Calculated properties

monoclinic Hf2 S5 Se1 Ti1 (Cm, no. 8), ultrathin sheet, 3L by PET-OMat-S+D3(BJ) (machine-learned potential) => cleavage energy 0.45 J/m²